First-principles data

formula & space group & case & method & remark & result \\
\hline
unpassivated GaN(101̄0) surface & - & reaction HfCl4 → HfCl3* + Cl* (dissociative adsorption), surface supercell of 0.99 nm² & RPBE//r2SCAN+rVV10 & not checked against measurements & adsorption energy before reaction (negative if bound) -1.77 eV; reaction energy (from the separated reactants to the product) -1.70 eV \\
reaction CH₃C(C)C(CH₂)(CH₃)O* + O* → CH₃C(C)C(CH)(CH₃)O* + OH* on the Ru(0001) surface & - & - & optB88-vdW//rev-vdW-DF2 & the same calculation in rev-vdW-DF2 missed its lab check & activation barrier from the separately adsorbed reactants 1.67 eV \\
an adlayer of CH3C on Si-terminated tetragonal WSi2(112) & - & 1.24 nm² cell & optB88-vdW//rev-vdW-DF2 & not checked against measurements; the surface itself rearranges; a forced packing, past saturation & mean formation energy per adsorbate (9.6 per nm², against CH4(g) and H2(g)) 2.27 eV \\
SnF4 adsorbed on hydroxylated α-Al2O3(0001), with 15.3 bridging OH per nm² & - & coverage 0.73 per nm², reacted: split into SnOHF3 (with OH from the surface, on O) and F (on Al), 1 Sn-F bond opened & ωB97M-V//r2SCAN+rVV10 & not checked against measurements; other products may be lower & reactive adsorption energy from the gas (negative if exothermic) -2.39 eV \\
the aqueous oxidation of the Ge-Si bond of Ge(SiH3)(OH)2-SiH3 (a cluster model of SiGe) by HO2⁻ & - & 3 further explicit waters, etchant at 1 mol/L, multistep oxidation & DLPNO-CCSD(T)/CBS//B3LYP-D4 plus ωB97M-V/SMD solvation & this method missed its lab check; the change with temperature is unreliable; another path, with a much lower barrier, may be taken instead; ωB97M-V's barriers for Ge and SiGe are far above those from measured etch rates & log10 of the Eyring rate per bond in s⁻¹ (80 °C, 1 mol/L of etchant) 7.4 \\
B19 WIr & Pmma & - & r2SCAN + spin-orbit coupling & not checked against measurements & product ρλ of resistivity and mean free path (constant mean free path, along a) 8.74 ×10⁻¹⁶ Ω m²; product ρλ of resistivity and mean free path (constant mean free path, along b) 7.20 ×10⁻¹⁶ Ω m²; product ρλ of resistivity and mean free path (constant mean free path, along c) 9.87 ×10⁻¹⁶ Ω m²; product ρλ of resistivity and mean free path (constant mean free path, averaged over directions) 8.46 ×10⁻¹⁶ Ω m² \\
amorphous MoO₃ with 4.1 OH/nm² (model of the native oxide on Mo) & - & reaction O-[C3H9Si]* + HfCl4 → O-HfCl3* + [C3H9Si]Cl at a full inhibitor layer of (dimethylamino)trimethylsilane (bound by SiMe3(NMe2) + H* → SiC3H9* + C2H7N; 2.7 per nm²), 1.46 nm² slab cell, gas phase at 10 Pa & transition-state theory on HSE06-D3(BJ)//r2SCAN+rVV10 & not checked against measurements; an unconfirmed saddle; one patch of a glass that a learned potential made; with estimated vibrations & log10 of the net rate per site in s⁻¹, ignoring competing reactions (150 °C) -9.4; log10 of the net rate per site in s⁻¹, ignoring competing reactions (250 °C) -7.8; log10 of the net rate per site in s⁻¹, ignoring competing reactions (350 °C) -6.7 \\
Si₀.₅Ge₀.₅(100)(2×1)-H with all dimer atoms singly H-terminated & - & reaction Si-H* + ZrCl4 → Si-ZrCl3* + HCl (ligand exchange on a hydrogen-ended surface), surface supercell of 1.22 nm² & transition-state theory on ωB97M-V//r2SCAN+rVV10 with a CCSD(T) cluster correction & not checked against measurements; one random arrangement of the alloy; the products lie above the transition state & log10 of the rate constant of crossing the barrier in s⁻¹ (from the adsorbed state, 300 °C) -1.8; log10 of the rate constant of crossing the barrier in s⁻¹ (from the adsorbed state, 400 °C) 0.5 \\
scandium trialuminide & Pm3̄m & Ga diffusion by exchange with a vacancy, substitutional on the Al site, paired with V_Al & RPBE on r2SCAN geometries & not checked against measurements; activation energies built on it missed their lab check & migration barrier (in all three dimensions) 0.98 eV; top of the highest hop in which the guest moves (above the lowest guest-vacancy pair) 0.74 eV \\
Y–Cs pair (neutral atoms, isolated) & - & collision treated classically, repulsive wall only, lowest state found, as a function of relative translational energy & scalar-relativistic LDA & not checked against measurements & momentum-transfer cross section (at 100 eV) 5.98 Å²; momentum-transfer cross section (at 300 eV) 3.62 Å²; momentum-transfer cross section (at 1000 eV) 1.91 Å²; momentum-transfer cross section (at 3000 eV) 1.02 Å² \\
the hcp Ru(0001) / L12 Al3Zr(111) junction & - & listed from the bottom up, matched at 13:3 surface cells, strained by up to 1.3%, each crystal's close-packed rows turned from the last one's by 16° & DFT-r2SCAN & an idealized interface & interlayer spacing (between the lower Ru and the upper Al3Zr) 2.25 Å; shortest Ru-Al distance (between the lower Ru and the upper Al3Zr) 2.44 Å; shortest Ru-Zr distance (between the lower Ru and the upper Al3Zr) 2.64 Å \\
a C dangling bond (backed by three Si, a C adatom over a second-layer C) with N in place of the C near the interface of SiO2 on the polar faces of 4H-SiC & - & 0.4 Å into the amorphous SiO2 from interface 1, the Si face, (0001), of 4H-SiC against SiO2 & DFT-r2SCAN & one site in one model; one charge is only metastable; includes a wider rearrangement of the stack; the same calculation in HSE06 missed its lab check & transition level above valence band of 4H-SiC (-1/-2) 2.82 eV \\
a-Si:H (10% H, H₁₂Si₁₀₈ cell) & - & one HF molecule, diffusion bottleneck of a single cell, 10-atom Si ring, center 2.08 Å from the nearest atom of the guest-free host, shortest contact d(H–Si) = 2.29 Å & transition-state theory on r2SCAN+rVV10 & not checked against measurements; a learned potential made the glass; for the intact gas, which may also react with the glass; uncertain by an order of magnitude or more; a real film may be far more permeable & log10 of the permeability in mol/(m s Pa) (that cell's, dilute gas, 25 °C) -71.4; log10 of the permeability in mol/(m s Pa) (that cell's, dilute gas, 200 °C) -50.7; log10 of the permeability in mol/(m s Pa) (that cell's, dilute gas, 400 °C) -40.2 \\
polar o-phase (Pca21) HfO₂ (101) film with 6 layers of metal ions and vacuum on both sides & - & polar axis along c, 1×2 supercell, 1 O²⁻ transferred from the negative to the positive surface per 73 Å² & r2SCAN+rVV10 & not checked against measurements & surface energy (mean of both faces) 2.14 J/m²; energy relative to the bulk monoclinic (P21/c) phase 854.5 meV per cation; energy of the crystal that it was cut from relative to the bulk monoclinic (P21/c) phase 44.8 meV per cation; energy change from the bare film (per pair of charges put on the faces, negative if favorable) -1.864 eV; vacuum level at the polarization's positive face minus that at its negative face 0.27 eV; change in ionisation energy from the bare film (from the bulk band edge, mean of both faces) 0.15 eV \\
amorphous InGaZnO4 of low density (5.24 g/cm³) & - & In atom (neighbours O at 2.11, 2.13, 2.19, 2.41 and 2.41 Å; H at 1.92 Å; nearest metal Ga at 2.97 Å; 1.92 Å from the defect) at an O vacancy holding two H (charge 0; as two H on metals; the missing O was bonded to 2 In and 2 Zn; nearest metals Zn at 2.1 Å, In at 2.2 Å, Zn at 2.6 Å, In at 3.2 Å and Ga at 3.4 Å) & DFT-r2SCAN & not checked against measurements; a learned potential made the glass; includes a lasting rearrangement of the glass; with the core hole its sign may differ & initial-state In 1s binding-energy shift (relative to its element's mean in the defect-free film) 0.70 eV; initial-state In 1s binding-energy shift (relative to the same atom without the defect) 0.17 eV \\
gas-phase dissociative electron attachment e⁻ + AlMe2(NiPr2) → AlMe2 + NiPr2⁻ & - & - & ωB97M-V//ωB97X-D3(BJ) & not checked against measurements & thermochemical threshold energy at 0 K 3.34 eV \\
reaction [Ga(H₂O)₆]³⁺ + C₂H₇NO ⇌ [Ga(C₂H₇NO)(H₂O)₄]³⁺ + 2 H₂O in aqueous solution & - & ligand, in any protonation state: ethanolamine & ωB97M-V/SMD//B3LYP-D4 with 12 explicit outer waters plus a DLPNO-CCSD(T) correction found without them & the same calculation in ωB97M-V/SMD missed its lab check; the method's mean absolute error on like measurements is 2.3 log units & log10 of the binding constant at 25 °C 8.8 \\
Ca2Pd2Ge & Fdd2 & r2SCAN structure, axes c < a < b & HSE06 + Boltzmann transport with a constant mean free path & the same calculation in r2SCAN missed its lab check; the mean Hall coefficient's sign depends on the scattering that is assumed; so anisotropic that a polycrystal's value can lie far from the mean & ordinary weak-field Hall coefficient at 295 K (negative if electron-like) (field along a) -84.1 ×10⁻¹⁰ m³/C; ordinary weak-field Hall coefficient at 295 K (negative if electron-like) (field along b) -93.2 ×10⁻¹⁰ m³/C; ordinary weak-field Hall coefficient at 295 K (negative if electron-like) (field along c) -16.4 ×10⁻¹⁰ m³/C; ordinary weak-field Hall coefficient at 295 K (negative if electron-like) (averaged over directions) -64.6 ×10⁻¹⁰ m³/C \\
gas-phase dissociative attachment (e + CoF₂(NH₂) → NH₂ + CoF₂⁻) & - & - & ωB97M-V//ωB97X-D3(BJ) & not checked against measurements & thermochemical threshold energy at 0 K -0.44 eV \\
180-degree domain wall lying in (110) in ferroelectric Pca21 Hf₀.₅Zr₀.₅O₂ & - & with the tetragonal pattern reversed and the polar layers shifted by half a cell, cations ordered in planes that alternate along c & r2SCAN+rVV10 & - & mean bond length of Hf (inside a domain) 2.144 Å; mean bond length of Zr (inside a domain) 2.160 Å; mean bond length of Hf (at the wall) 2.146 Å; mean bond length of Zr (at the wall) 2.162 Å; mean bond length of Hf (at the moving wall's transition state) 2.154 Å; mean bond length of Zr (at the moving wall's transition state) 2.161 Å \\
thermal atomic layer deposition of Rh on the (111) face of rhodium from (η5-cyclopentadienyl)bis(η2-ethene)rhodium and then H₂O₂ & - & doses: 10 Pa for 2 s then 100 Pa for 10 s, with 5 s purges & a mean-field microkinetic model on r2SCAN+rVV10//rev-vdW-DF2 (worse than guessing on published processes) & this model missed its lab check; depends on steps whose barriers are unknown; the model has no sink for the precursor's carbon, so any that stays limits growth; the slab's lower magnetic state isn't used & lowest temperature of the ALD window (scanned from 50 to 400 °C) 275 °C \\
gaseous ReO2Cl2 & - & name: dichlorodioxorhenium & binary-encounter-Bethe (BEB) theory on Hartree-Fock orbitals with an ωB97M-V threshold & not checked against measurements; its ionization threshold is unsure; Hartree-Fock's electronic state may differ from DFT's & peak total electron-impact ionization cross section 11.6 Å²; electron energy at the peak of the ionization cross section 85 eV \\
Ni(EtCp)2 adsorbed on Ni-terminated δ-Ni2Si(100) (axes b < a < c) precovered with 22.9 Ni per nm² & - & A = 1.57 nm² & rev-vdW-DF2 & this method missed its lab check on clean surfaces & adsorption energy (negative if bound) -2.48 eV; change in adsorption energy from the clean surface (positive if weaker) -0.38 eV \\
4H-SiC & P63mc & Zr on Si's site, 4H polytype, quasi-cubic (k) Si site, neutral & DFT-HSE06 & from a small supercell, whose images affect the defect strongly & on-site force constant of Zr (softest direction) 22.5 eV/Å²; on-site force constant of Zr (intermediate direction) 27.8 eV/Å²; on-site force constant of Zr (stiffest direction) 27.8 eV/Å² \\